Calculated properties

Crystal & Space group & Case & Theory & Remark & Result \\
\hline
Ga3Te2S & - & freestanding sheet & PBEsol & - & ionisation energy 5.24 eV \\
ordered In0.5Ga0.5Se & R3m & freestanding sheet, layer count 3 & PBEsol+D3(BJ) & doubtful & ionisation energy 5.09 eV \\
AlSc2YN4 & P2/m & - & PBEsol & doubtful: the gap is so narrow that the bands may be inverted & average electron effective mass 0.19 mₑ \\
TaRuSb & F-43m & - & PBEsol & - & theoretical largest Eg near the Fermi energy 0.619 eV; theoretical occupied-unoccupied gap 0.619 eV \\
TaHfC2 & R-3m & (11-20) slab, t_film = 8.0 Å & PBEsol & - & E_vac − EF 3.79 eV \\
3R-MoSSe & R3m & freestanding sheet, number of layers: 1 & LDA & - & energy of cleavage 0.34 J/m^2 \\
TiZrHfN3 & Imm2 & (010) slab, t_film = 4.4 Å & PBEsol & - & mean density of states in a window of roughly ±0.2 eV centred on EF 0.533 states/eV per atom \\
Pt3PdSc4Sb4 & P-43m & - & r2SCAN & - & polycrystalline P-wave velocity 4.725 km s⁻¹; speed of sound (shear waves, polycrystal) 2.562 km s⁻¹; Debye temperature from elastic constants 306.8 K \\
ordered Ta0.5Nb0.5C & R-3m & (11-20) slab, t_film = 9.4 Å & r²SCAN+SOC & - & E_vac − EF 3.85 eV \\
ordered Ag5PS4I1.5Cl0.5 & Cm & - & WC & doubtful & harmonic average of the effective mass of holes over crystal directions 1.690 mₑ \\
Zr2CN & R-3m & (11-20) surface, 8.2 Å film & PBEsol & - & E_vac − EF 3.13 eV \\
Ni2B & I4/mcm & neutral B_i, 24-atom supercell & PBE & - & mean density of states in a window of roughly ±0.4 eV centred on EF 0.479 states/eV per atom \\